Within r2SCAN, a 2D slab of InSbTe2 is found to have a WF of 3.97 eV.